[r²SCAN+rVV10//rev-vdW-DF2] I-precovered Mo(110) (6.2 I per nm²) with adsorbed OH, slab area 1.12 × 10⁻¹⁴ cm² per cell (remark: the same calculation in rev-vdW-DF2 missed its lab check on clean surfaces): formation energy referenced to gas-phase H₂O and H₂ = -1.13 eV, weakening of adsorption relative to the clean surface (positive if weaker) = 0.43 eV
[RPBE//rev-vdW-DF2] carbon adatom on oxygen-precovered iridium (111) (9.7 × 10¹⁴ O atoms/cm²), slab area 1.03 × 10⁻¹⁴ cm² per cell (remark: the same calculation in rev-vdW-DF2 missed its lab check on clean surfaces; the layer rearranges into a higher form than its reference, and a lower one may exist; the search may have missed a lower arrangement of the layer): formation energy referenced to gas-phase CH₄ and H₂ = 3.48 eV, weakening of adsorption relative to the clean surface (positive if weaker) = 1.74 eV
[rev-vdW-DF2] Rh(PF₃)/Rh(100) (remark: this method missed its lab check; a ligand is bound by another atom than usual): E_form using solid Rh and HF, PH₃ and H₂ gases as references = -2.30 eV
[optB88-vdW//rev-vdW-DF2] SiHCl₂ on Si-terminated NiSi₂(111) with 1.7 preadsorbed PF₃ per nm², slab area 1.15 × 10⁻¹⁴ cm² per cell (remark: the same calculation in rev-vdW-DF2 missed its lab check on clean surfaces; an adsorbed state may be short-lived): formation energy (gas-phase references: HCl, SiH₄, H₂) = -2.72 eV, weakening of adsorption relative to the clean surface (positive if weaker) = -0.18 eV
[optB88-vdW//rev-vdW-DF2] adsorbed CH₃CH₂O on Ru(0001) bearing 1.3 preadsorbed 2,4-dimethylpentadienyl (dmpd) groups per nm², 1.59 nm² cell, dmpd: 2,4-dimethylpentadienyl (remark: the same calculation in rev-vdW-DF2 missed its lab check on clean surfaces): formation energy (gas-phase references: CH₄, H₂O, H₂) = 0.77 eV